Task: estimate the HSE06 result for Ca4Al4P4CN3 [I4mm, #107] (remark: doubtful: it includes the strain energy of another functional's geometry).
Answer: formation energy from the elements -0.4 eV atom⁻¹

Q: What does rev-vdW-DF2 give for Cu2CrCl6 [R3, #146] (remark: doubtful)?
A: The formation energy from the elements is -0.9 eV atom⁻¹.